Computed values

Calculations on the band of the bend of SiH bonded to three Si (2 modes per cell) at the reacting site before the step Si-H* + SiMe3(NMe2) → Si-SiMe3* + HNMe2 on H-terminated Si(100)-(2×1) (one H per dimer atom) (slab model with a cell area of 1.2 nm²) with r2SCAN+rVV10 (remark: not checked against measurements; this method's intensities are noisy on Si and Ge, and weak ones by twofold or more) yield an infrared intensity (per cell, field normal to the surface) of 0.9 km/mol. Calculations on the band of the antisymmetric deformation of CH3 bonded to N (4 modes per cell) at the reacting site after the step O-H* + SiMe3(NMe2) → O-SiMe2(NMe2)* + CH4 on amorphous SiO2 slab bearing 4.1 OH per square nanometer of surface (slab model with a cell area of 1.5 nm²) with DFT-PBEsol (remark: not checked against measurements; one small patch, and a learned potential made the glass; the product may have lower forms) yield an infrared intensity (per cell, field normal to the surface) of 17 km/mol.